First-principles data

Compound	Symmetry	Functional	Formation enthalpy [eV per atom]
ordered InSe0.75S0.25	P3m1	rev-vdW-DF2	-0.53